At the scalar-relativistic r²SCAN level, an isolated pair of neutral H and Cu atoms (lowest electronic state found, the interaction energy over the bare nuclei's repulsion) (remark: not checked against measurements) shows a screening function at an interatomic distance of 0.6 Å of 0.0431, a screening function at an interatomic distance of 0.7 Å of 0.0267, a screening function at an interatomic distance of 0.8 Å of 0.0152, a screening function at an interatomic distance of 0.9 Å of 0.00685, a screening function at an interatomic distance of 1 Å of 0.000780 and a screening function at an interatomic distance of 1.1 Å of -0.00357.
According to scalar-relativistic r²SCAN, the isolated neutral C–F diatomic system (lowest electronic state found, the interaction energy over the bare nuclei's repulsion) (remark: not checked against measurements) has a screening function at an interatomic distance of 0.6 Å of 0.0565, a screening function at an interatomic distance of 0.7 Å of 0.0305, a screening function at an interatomic distance of 0.8 Å of 0.0139, a screening function at an interatomic distance of 0.9 Å of 0.00343, a screening function at an interatomic distance of 1 Å of -0.00298 and a screening function at an interatomic distance of 1.1 Å of -0.00672.
According to scalar-relativistic r²SCAN, the isolated neutral Li–Co diatomic system (lowest electronic state found, the interaction energy over the bare nuclei's repulsion) (remark: not checked against measurements; r2SCAN's free Co atom has a configuration that isn't the lowest in CCSD(T)) has a screening function at an interatomic distance of 1.1 Å of 0.00706, a screening function at an interatomic distance of 1.2 Å of 0.00480, a screening function at an interatomic distance of 1.3 Å of 0.00325, a screening function at an interatomic distance of 1.4 Å of 0.00205, a screening function at an interatomic distance of 1.5 Å of 0.00101 and a screening function at an interatomic distance of 1.6 Å of 8.9e-05.
At the scalar-relativistic r²SCAN level, an isolated pair of neutral Ar and Tl atoms (lowest electronic state found, the interaction energy over the bare nuclei's repulsion) (remark: not checked against measurements) shows a screening function at an interatomic distance of 0.7 Å of 0.0232, a screening function at an interatomic distance of 0.8 Å of 0.0161 and a screening function at an interatomic distance of 0.9 Å of 0.0114.
According to scalar-relativistic r²SCAN, the isolated neutral Sr–Sb diatomic system (lowest electronic state found, the interaction energy over the bare nuclei's repulsion) (remark: not checked against measurements) has a screening function at an interatomic distance of 1.3 Å of 0.00362, a screening function at an interatomic distance of 1.4 Å of 0.00270, a screening function at an interatomic distance of 1.5 Å of 0.00200, a screening function at an interatomic distance of 1.6 Å of 0.00147, a screening function at an interatomic distance of 1.8 Å of 0.000788 and a screening function at an interatomic distance of 2 Å of 0.000387.
At the scalar-relativistic r²SCAN level, the isolated neutral V–Bi diatomic system (lowest electronic state found, the interaction energy over the bare nuclei's repulsion) (remark: not checked against measurements) shows a screening function at an interatomic distance of 0.3 Å of 0.116, a screening function at an interatomic distance of 0.35 Å of 0.0900, a screening function at an interatomic distance of 0.4 Å of 0.0704, a screening function at an interatomic distance of 0.45 Å of 0.0561, a screening function at an interatomic distance of 0.5 Å of 0.0455 and a screening function at an interatomic distance of 0.6 Å of 0.0302.
According to scalar-relativistic r²SCAN, the isolated neutral Zn–Tl diatomic system (lowest electronic state found, the interaction energy over the bare nuclei's repulsion) (remark: not checked against measurements) has a screening function at an interatomic distance of 0.8 Å of 0.0118, a screening function at an interatomic distance of 0.9 Å of 0.00828 and a screening function at an interatomic distance of 1 Å of 0.00585.
According to scalar-relativistic r²SCAN, the isolated neutral Ar–Y diatomic system (lowest electronic state found, the interaction energy over the bare nuclei's repulsion) (remark: not checked against measurements) has a screening function at an interatomic distance of 0.25 Å of 0.190, a screening function at an interatomic distance of 0.3 Å of 0.150, a screening function at an interatomic distance of 0.35 Å of 0.122, a screening function at an interatomic distance of 0.4 Å of 0.0994, a screening function at an interatomic distance of 0.45 Å of 0.0795 and a screening function at an interatomic distance of 0.5 Å of 0.0644.
At the scalar-relativistic r²SCAN level, an isolated pair of neutral Si and Kr atoms (lowest electronic state found, the interaction energy over the bare nuclei's repulsion) (remark: not checked against measurements) shows a screening function at an interatomic distance of 0.2 Å of 0.262, a screening function at an interatomic distance of 0.25 Å of 0.204, a screening function at an interatomic distance of 0.3 Å of 0.159, a screening function at an interatomic distance of 0.35 Å of 0.126, a screening function at an interatomic distance of 0.4 Å of 0.103 and a screening function at an interatomic distance of 0.45 Å of 0.0860.
At the scalar-relativistic r²SCAN level, an isolated pair of neutral S and Mn atoms (lowest electronic state found, the interaction energy over the bare nuclei's repulsion) (remark: not checked against measurements) shows a screening function at an interatomic distance of 1.8 Å of -0.000933.
According to scalar-relativistic r²SCAN, the isolated neutral Rh–Sb diatomic system (lowest electronic state found, the interaction energy over the bare nuclei's repulsion) (remark: not checked against measurements) has a screening function at an interatomic distance of 0.8 Å of 0.0154, a screening function at an interatomic distance of 0.9 Å of 0.0109, a screening function at an interatomic distance of 1 Å of 0.00779, a screening function at an interatomic distance of 1.1 Å of 0.00558, a screening function at an interatomic distance of 1.2 Å of 0.00393 and a screening function at an interatomic distance of 1.3 Å of 0.00272.
At the scalar-relativistic r²SCAN level, the isolated neutral Te–Ta diatomic system (lowest electronic state found, the interaction energy over the bare nuclei's repulsion) (remark: not checked against measurements; lacks spin-orbit coupling, which matters here) shows a screening function at an interatomic distance of 1.8 Å of 0.000240, a screening function at an interatomic distance of 2 Å of -3.41e-06 and a screening function at an interatomic distance of 2.2 Å of -0.000127.
According to scalar-relativistic r²SCAN, the isolated neutral Kr–Os diatomic system (lowest electronic state found, the interaction energy over the bare nuclei's repulsion) (remark: not checked against measurements; lacks spin-orbit coupling, which matters here) has a screening function at an interatomic distance of 3 Å of 1.18e-06 and a screening function at an interatomic distance of 3.25 Å of -1.94e-06.
According to scalar-relativistic r²SCAN, the isolated neutral K–Fe diatomic system (lowest electronic state found, the interaction energy over the bare nuclei's repulsion) (remark: not checked against measurements) has a screening function at an interatomic distance of 0.2 Å of 0.263, a screening function at an interatomic distance of 0.25 Å of 0.206, a screening function at an interatomic distance of 0.3 Å of 0.160, a screening function at an interatomic distance of 0.35 Å of 0.125, a screening function at an interatomic distance of 0.4 Å of 0.0994 and a screening function at an interatomic distance of 0.45 Å of 0.0807.
At the scalar-relativistic r²SCAN level, the isolated neutral Ti–Sn diatomic system (lowest electronic state found, the interaction energy over the bare nuclei's repulsion) (remark: not checked against measurements) shows a screening function at an interatomic distance of 0.6 Å of 0.0393, a screening function at an interatomic distance of 0.7 Å of 0.0264, a screening function at an interatomic distance of 0.8 Å of 0.0186 and a screening function at an interatomic distance of 0.9 Å of 0.0135.
According to scalar-relativistic r²SCAN, the isolated neutral Sb–Ta diatomic system (lowest electronic state found, the interaction energy over the bare nuclei's repulsion) (remark: not checked against measurements) has a screening function at an interatomic distance of 0.4 Å of 0.0610, a screening function at an interatomic distance of 0.45 Å of 0.0473, a screening function at an interatomic distance of 0.5 Å of 0.0374, a screening function at an interatomic distance of 0.6 Å of 0.0244, a screening function at an interatomic distance of 0.7 Å of 0.0163 and a screening function at an interatomic distance of 0.8 Å of 0.0109.